{"compound": "cubic SrMg3O4", "space_group": "Pm-3m, No. 221", "method": "DFT-PBEsol", "elastic Debye temperature θD [K]": 686.8}